At the DD-PBE0+SOC level, hexagonal Tl₃AsO₄ in No. 173 shows a computed bandgap energy of 3.83 eV.